Calculated properties

atomic Cl adsorbed on dried amorphous SiO2, with strained, exposed Si and 1.4 free OH per nm², surface concentration 0.69E14 cm-2 by HSE06-D3//r²SCAN+rVV10 (remark: the same calculation in r2SCAN+rVV10 missed its lab check; one small patch, and a learned potential made the glass; the surface is metastable, as it has a lower form) -> ΔE_ads (negative means binding) -0.84 eV, adsorption energy E_ads, with ½ E(Cl2) as the adsorbate reference 0.47 eV